First-principles data

r2SCAN+rVV10 shifted to the HSE06 gap gives C34H26Co2N8O10 (P-1) a direct optical absorption onset E_onset at 1 μm⁻¹ of 3.96 eV, a calculated absorption onset relative to the band gap of 0.03 eV, a direct optical absorption onset E_onset at 10 μm⁻¹ of 4.12 eV, an absorption coefficient at 589 nm from direct transitions of 0.00 per μm and a η_max of an ideal 0.5 μm thick solar cell (direct transitions only) of 0.0 %.